{"compound": "interstitial C near the interface of SiO2 on 4H-SiC(11-20)", "system": "2.2 Å into the amorphous SiO2 from interface 1, bonded to 1 O + 1 Si at charge +2, bonded to 1 O + 2 Si at charge -2", "method": "HISS", "remark": "one site in one model; one charge is only metastable; includes a wider rearrangement of the stack; the same calculation in HSE06 missed its lab check", "(0/-1) charge transition level above the VBM of 4H-SiC [eV]": 3.90}